Computed values

gaseous HfS, name: hafnium monosulfide | binary-encounter-Bethe (BEB) theory on G0W0 levels//ωB97X-D3(BJ) (remark: not checked against measurements) | total ionisation cross section σ$_{ion}$ for 50 eV electrons 10.8 Å² | total ionisation cross section σ$_{ion}$ for 70 eV electrons 10.4 Å² | total ionisation cross section σ$_{ion}$ for 100 eV electrons 9.46 Å² | total ionisation cross section σ$_{ion}$ for 200 eV electrons 6.88 Å² | total ionisation cross section σ$_{ion}$ for 500 eV electrons 3.80 Å² | total ionisation cross section σ$_{ion}$ for 1000 eV electrons 2.25 Å²
gaseous ReI, name: rhenium monoiodide | binary-encounter-Bethe (BEB) theory on G0W0 levels//ωB97X-D3(BJ) (remark: not checked against measurements; a ground state's spin is unsure) | total ionisation cross section σ$_{ion}$ for 50 eV electrons 12.1 Å² | total ionisation cross section σ$_{ion}$ for 70 eV electrons 11.9 Å² | total ionisation cross section σ$_{ion}$ for 100 eV electrons 11.0 Å² | total ionisation cross section σ$_{ion}$ for 200 eV electrons 8.19 Å² | total ionisation cross section σ$_{ion}$ for 500 eV electrons 4.60 Å² | total ionisation cross section σ$_{ion}$ for 1000 eV electrons 2.74 Å²
gaseous TeMe(NHMe), name: methyl(methylamido)tellurium | binary-encounter-Bethe (BEB) theory on G0W0 levels//ωB97X-D3(BJ) (remark: not checked against measurements) | total ionisation cross section σ$_{ion}$ for 50 eV electrons 14.4 Å² | total ionisation cross section σ$_{ion}$ for 70 eV electrons 14.7 Å² | total ionisation cross section σ$_{ion}$ for 100 eV electrons 13.8 Å² | total ionisation cross section σ$_{ion}$ for 200 eV electrons 10.5 Å² | total ionisation cross section σ$_{ion}$ for 500 eV electrons 5.98 Å² | total ionisation cross section σ$_{ion}$ for 1000 eV electrons 3.58 Å²
gaseous Co(MeCp), name: (methylcyclopentadienyl)cobalt | binary-encounter-Bethe (BEB) theory on G0W0 levels//ωB97X-D3(BJ) (remark: not checked against measurements) | total ionisation cross section σ$_{ion}$ for 50 eV electrons 19.1 Å² | total ionisation cross section σ$_{ion}$ for 70 eV electrons 20.3 Å² | total ionisation cross section σ$_{ion}$ for 100 eV electrons 20.1 Å² | total ionisation cross section σ$_{ion}$ for 200 eV electrons 16.6 Å² | total ionisation cross section σ$_{ion}$ for 500 eV electrons 10.3 Å² | total ionisation cross section σ$_{ion}$ for 1000 eV electrons 6.38 Å²
gaseous Al(Me-amd), name: (N,N'-dimethylacetamidinato)aluminium | binary-encounter-Bethe (BEB) theory on G0W0 levels//ωB97X-D3(BJ) (remark: not checked against measurements) | total ionisation cross section σ$_{ion}$ for 50 eV electrons 18.8 Å² | total ionisation cross section σ$_{ion}$ for 70 eV electrons 19.4 Å² | total ionisation cross section σ$_{ion}$ for 100 eV electrons 18.5 Å² | total ionisation cross section σ$_{ion}$ for 200 eV electrons 14.4 Å² | total ionisation cross section σ$_{ion}$ for 500 eV electrons 8.30 Å² | total ionisation cross section σ$_{ion}$ for 1000 eV electrons 5.00 Å²
gaseous SiPh(OMe)2, name: dimethoxo(phenyl)silicon | binary-encounter-Bethe (BEB) theory on G0W0 levels//ωB97X-D3(BJ) (remark: not checked against measurements) | total ionisation cross section σ$_{ion}$ for 50 eV electrons 25.5 Å² | total ionisation cross section σ$_{ion}$ for 70 eV electrons 27.0 Å² | total ionisation cross section σ$_{ion}$ for 100 eV electrons 26.3 Å² | total ionisation cross section σ$_{ion}$ for 200 eV electrons 20.9 Å² | total ionisation cross section σ$_{ion}$ for 500 eV electrons 12.3 Å² | total ionisation cross section σ$_{ion}$ for 1000 eV electrons 7.44 Å²
gaseous IrCp(CO)(thf), name: carbonyl(cyclopentadienyl)(tetrahydrofuran)iridium | binary-encounter-Bethe (BEB) theory on G0W0 levels//ωB97X-D3(BJ) (remark: not checked against measurements) | total ionisation cross section σ$_{ion}$ for 50 eV electrons 35.5 Å² | total ionisation cross section σ$_{ion}$ for 70 eV electrons 37.2 Å² | total ionisation cross section σ$_{ion}$ for 100 eV electrons 36.2 Å² | total ionisation cross section σ$_{ion}$ for 200 eV electrons 28.8 Å² | total ionisation cross section σ$_{ion}$ for 500 eV electrons 17.0 Å² | total ionisation cross section σ$_{ion}$ for 1000 eV electrons 10.3 Å²
gaseous Ta(OEt), name: ethoxotantalum | binary-encounter-Bethe (BEB) theory on G0W0 levels//ωB97X-D3(BJ) (remark: not checked against measurements) | total ionisation cross section σ$_{ion}$ for 50 eV electrons 14.8 Å² | total ionisation cross section σ$_{ion}$ for 70 eV electrons 15.0 Å² | total ionisation cross section σ$_{ion}$ for 100 eV electrons 14.1 Å² | total ionisation cross section σ$_{ion}$ for 200 eV electrons 10.9 Å² | total ionisation cross section σ$_{ion}$ for 500 eV electrons 6.31 Å² | total ionisation cross section σ$_{ion}$ for 1000 eV electrons 3.81 Å²
gaseous Te(vinyl)2, name: divinyltellurium | binary-encounter-Bethe (BEB) theory on G0W0 levels//ωB97X-D3(BJ) (remark: not checked against measurements) | total ionisation cross section σ$_{ion}$ for 50 eV electrons 15.9 Å² | total ionisation cross section σ$_{ion}$ for 70 eV electrons 16.2 Å² | total ionisation cross section σ$_{ion}$ for 100 eV electrons 15.2 Å² | total ionisation cross section σ$_{ion}$ for 200 eV electrons 11.5 Å² | total ionisation cross section σ$_{ion}$ for 500 eV electrons 6.51 Å² | total ionisation cross section σ$_{ion}$ for 1000 eV electrons 3.89 Å²